Simulation summary

Q: What does HSE06 hybrid DFT give for MoSiC2 (P3m1)?
A: The calculated bandgap is 0.00 eV.

Task: estimate the DFT-LDA result for Ge3Si (P-4m2) (8 GPa).
Answer: calculated bandgap 0.28 eV

Q: What does DFT (PBEsol) give for Ga3PAsSb (C222_1) (constrained to the Al3PAsSb lattice)?
A: The calculated bandgap is 0.44 eV.

Q: What does HSE06 hybrid DFT give for Al8P3As4Sb (Pm)?
A: The calculated bandgap is 1.32 eV.

Q: What does GW (G0W0@r²SCAN) give for Cd2Zn2SeTe3 (R3m)?
A: The calculated bandgap is 1.22 eV.

Q: What does DFT (PBEsol) give for Mo2V3 (R-3m) (3 GPa)?
A: The calculated bandgap is 0.00 eV.

Task: estimate the HSE06 hybrid DFT result for Cd2Zn2SeS3 (P1).
Answer: calculated bandgap 2.19 eV

Q: What does MS-B86bl give for Zr2TiZn (P42/mmc)?
A: The calculated bandgap is 0.00 eV.

Q: What does HSE06 hybrid DFT give for Au2RbKCs2P2 (Pm) (8 GPa)?
A: The calculated bandgap is 1.13 eV.

Task: estimate the rVV10 result for PtPO2F6 (Cmmm).
Answer: calculated bandgap 0.00 eV

When Au0.5Pt0.5 (alloy) is measured, the band gap is 0 eV (metallic, no gap).
Q: What does r2SCAN meta-GGA give for AuPt (P-3m1)?
A: The calculated bandgap is 0.00 eV.

Q: What does r2SCAN meta-GGA give for GaAlIn2NAs3 (Cm)?
A: The calculated bandgap is 0.32 eV.

Q: What does DFT-LDA give for Al4PAsSb2 (I-4)?
A: The calculated bandgap is 1.12 eV.

Q: What does HSEsol give for SrGe2 (strontium digermanide) (R-3m)?
A: The calculated bandgap is 0.00 eV.

Task: estimate the GW (G0W0@PBE) result for Al2GaP3 (P3m1).
Answer: calculated bandgap 2.16 eV

Task: estimate the DFT (PBEsol) result for Mg4RbSb3 (P4/mmm).
Answer: calculated bandgap 0.71 eV

Q: What does DD-r²SCANH give for TiSc4O8 (C2/m) (under biaxial strain of -1.5% in the (010) plane)?
A: The calculated bandgap is 5.22 eV.

Q: What does HSEsol give for PbSn4GeSi2 (Cm)?
A: The calculated bandgap is 0.00 eV.

Q: What does MN15-L give for Sc3InN4 (Pmmm)?
A: The calculated bandgap is 1.21 eV.

Task: estimate the r2SCAN meta-GGA result for AuNbTiMn (P4mm).
Answer: calculated bandgap 0.00 eV

Task: estimate the HSE06 hybrid DFT result for InAl3P4 (Amm2) (at 6 GPa).
Answer: calculated bandgap 1.92 eV

Q: What does SG4 give for KCu2As2 (I4/mmm)?
A: The calculated bandgap is 0.00 eV.

Q: What does HISS give for Y10ZnIn (I4/mmm)?
A: The calculated bandgap is 0.00 eV.

Task: estimate the HSE06 hybrid DFT result for SnCaKRbO4 (P2/m) (under biaxial strain of -3% in the (001) plane).
Answer: calculated bandgap 4.03 eV

Task: estimate the DD-r²SCANH result for Zn2Be2MgS5 (R3m).
Answer: calculated bandgap 4.63 eV

Q: What does HSE06 hybrid DFT give for GaAuZr2 (Cmmm)?
A: The calculated bandgap is 0.00 eV.

Task: estimate the HSE06 hybrid DFT result for Bi2SiO5 (Cmc21) (-0.5% biaxial strain in the (100) plane).
Answer: calculated bandgap 4.09 eV

Task: estimate the DD-RSH-CAM result for CsHSe (P2_1/m).
Answer: calculated bandgap 5.14 eV

Task: estimate the HSE06 hybrid DFT result for Zr2Si2TeSe (P4mm).
Answer: calculated bandgap 0.00 eV

Task: estimate the DFT (PBEsol) result for VCu2MgTe4 (I-42m).
Answer: calculated bandgap 0.00 eV

When unstrained VC0.5 (alloy, orthorhombic, Pbcn) is measured, the band gap is 0 eV (a metal, no gap).
Q: What does AM05 give for CV2 (P-3m1) (+3% uniaxial strain parallel to [0001])?
A: The calculated bandgap is 0.00 eV.

Task: estimate the HSE06+D3 result for BiAlCl6 (P312).
Answer: calculated bandgap 4.61 eV